When La$_2$Mn$_2$Si$_2$N (space group C2/m, No. 12) is calculated with r2SCAN, the bulk modulus K is 86 GPa.

When Bi2Cu2ZrO4S2 (space group I4/mmm) is calculated with r2SCAN, the bulk modulus K is 122 GPa.

When C$_{12}$H$_8$CdN$_8$S$_2$ (space group P-1, No. 2) is calculated with r2SCAN+rVV10, the bulk modulus K is 17 GPa.

When W2O3(PO4)2 (space group P21/m) is calculated with r2SCAN, the bulk modulus K is 63 GPa.